Within r2SCAN+rVV10, B2O2S [P21/m] is found to have a crystal density of 1.99 g/cm³, an energy above the lowest-energy combination of other phases of 38 meV atom⁻¹ and a cohesive energy E_c of 6.12 eV/atom.

AlB2-type CrB2 [No. 191] was studied in DFT-r2SCAN, where its crystal density equals 5.21 g/cm³, its energy above the lowest-energy combination of other phases equals -12 meV atom⁻¹, its cohesive energy E_c equals 5.64 eV/atom and its Fermi-level density of states equals 0.37 per eV per atom. In the lab, it shows a density of 5.22 g/cm³ (pycnometry).

Within DFT-r2SCAN, GeSi2N4 [Pnma] is found to have a crystal density of 3.87 g/cm³ and a cohesive energy E_c of 5.43 eV/atom.

Cu3ZnO4 [No. 218] was studied in r2SCAN+rVV10, where its crystal density equals 6.66 g/cm³, its energy above the lowest-energy combination of other phases equals 48 meV atom⁻¹ and its cohesive energy E_c equals 4.15 eV/atom.

Within DFT-r2SCAN, InIrO [P-3] is found to have a crystal density of 12.03 g/cm³, an energy above the lowest-energy combination of other phases of 102 meV atom⁻¹, a cohesive energy E_c of 5.09 eV/atom and a Fermi-level density of states of 0.38 per eV per atom.

Co3Pd5 [No. 123] was studied in DFT-r2SCAN, where its crystal density equals 10.81 g/cm³, its energy above the lowest-energy combination of other phases equals 23 meV atom⁻¹, its cohesive energy E_c equals 4.34 eV/atom and its Fermi-level density of states equals 0.78 per eV per atom.

YMoSe3 [No. 123] was studied in r2SCAN+rVV10, where its crystal density equals 6.27 g/cm³, its energy above the lowest-energy combination of other phases equals 346 meV atom⁻¹, its cohesive energy E_c equals 4.78 eV/atom and its Fermi-level density of states equals 0.16 per eV per atom.

Ba2(AsO4)F [No. 14] was studied in r2SCAN+rVV10, where its crystal density equals 5.04 g/cm³, its energy above the lowest-energy combination of other phases equals 44 meV atom⁻¹ and its cohesive energy E_c equals 5.33 eV/atom.

Within DFT-r2SCAN, CuSi3 [No. 74] is found to have a crystal density of 3.43 g/cm³, an energy above the lowest-energy combination of other phases of 75 meV atom⁻¹, a cohesive energy E_c of 4.43 eV/atom and a Fermi-level density of states of 0.15 per eV per atom.

Within DFT-PBEsol, Y3FeC [No. 63] is found to have a crystal density of 5.52 g/cm³, an energy above the lowest-energy combination of other phases of 211 meV atom⁻¹ and a Fermi-level density of states of 1.03 per eV per atom.

Within DFT-r2SCAN, Sr5C2Te [No. 187] is found to have a crystal density of 2.92 g/cm³, an energy above the lowest-energy combination of other phases of 223 meV atom⁻¹, a cohesive energy E_c of 3.67 eV/atom and a Fermi-level density of states of 0.46 per eV per atom.

Within DFT-r2SCAN, Mn4Rh2PdPt [No. 139] is found to have a crystal density of 10.59 g/cm³, a cohesive energy E_c of 4.73 eV/atom and a Fermi-level density of states of 0.777 per eV per atom.

ScFeGe [No. 58] was studied in DFT-r2SCAN, where its crystal density equals 5.84 g/cm³, its energy above the lowest-energy combination of other phases equals 146 meV atom⁻¹, its cohesive energy E_c equals 4.64 eV/atom and its Fermi-level density of states equals 0.62 per eV per atom.

Within r2SCAN+rVV10, MgIrAs2Se6 [No. 162] is found to have a crystal density of 6.09 g/cm³, an energy above the lowest-energy combination of other phases of 166 meV atom⁻¹, a cohesive energy E_c of 3.53 eV/atom and a Fermi-level density of states of 0.67 per eV per atom.

Within DFT-r2SCAN, Ca3RuInP4 [No. 9] is found to have a crystal density of 3.73 g/cm³, an energy above the lowest-energy combination of other phases of 185 meV atom⁻¹, a cohesive energy E_c of 4.06 eV/atom and a Fermi-level density of states of 0.45 per eV per atom.

Within r2SCAN+U, Zn2Mn3O8 [No. 212] is found to have a crystal density of 5.13 g/cm³ and an energy above the lowest-energy combination of other phases of 16 meV atom⁻¹. Experiment gives Zn2Mn3O8 (ordered spinel) a density of 5.06 g/cm³ (X-ray density).

Nb2SiO7 [No. 2] was studied in DFT-r2SCAN, where its crystal density equals 4.22 g/cm³, its energy above the lowest-energy combination of other phases equals 20 meV atom⁻¹ and its cohesive energy E_c equals 6.65 eV/atom.

Within DFT-r2SCAN, GeIr2O7 [No. 15] is found to have a crystal density of 9.28 g/cm³, an energy above the lowest-energy combination of other phases of 58 meV atom⁻¹, a cohesive energy E_c of 4.86 eV/atom and a Fermi-level density of states of 0.20 per eV per atom.

Er2TiS5 [Pnma] was studied in r2SCAN+rVV10, where its crystal density equals 6.03 g/cm³ and its energy above the lowest-energy combination of other phases equals 21 meV atom⁻¹.

Sr5GeAs2 [Pbam] was studied in DFT-r2SCAN, where its crystal density equals 4.16 g/cm³, its energy above the lowest-energy combination of other phases equals 31 meV atom⁻¹ and its cohesive energy E_c equals 3.38 eV/atom.

Within r2SCAN+rVV10, VMo2S6 [No. 63] is found to have a crystal density of 4.55 g/cm³, a cohesive energy E_c of 4.92 eV/atom and a Fermi-level density of states of 0.389 per eV per atom.

Within DFT-r2SCAN, Ti5W3In2 [P4/mmm] is found to have a crystal density of 9.76 g/cm³, an energy above the lowest-energy combination of other phases of 53 meV atom⁻¹, a cohesive energy E_c of 5.35 eV/atom and a Fermi-level density of states of 0.63 per eV per atom.

P4S10 [No. 9] was studied in r2SCAN+D4, where its crystal density equals 1.76 g/cm³ and its energy above the lowest-energy combination of other phases equals 28 meV atom⁻¹. When P4S10 (P-1) is measured, the density is 2.03 g/cm³ (given as relative density).

Sr2Y2Se5 [No. 12] was studied in DFT-r2SCAN, where its crystal density equals 4.47 g/cm³, its energy above the lowest-energy combination of other phases equals 16 meV atom⁻¹ and its cohesive energy E_c equals 5.00 eV/atom.